Calculated properties

Q: What does r2SCAN+U give for CrO (No. 12)?
A: The magnetisation is 0.00 T and the lead of parallel spins over the best other order is -186 meV per magnetic atom.

Task: estimate the r2SCAN+U+rVV10 result for Ni₄Li₃O₇ (No. 146).
Answer: magnetisation 0.10 T and lead of parallel spins over the best other order -9 meV per magnetic atom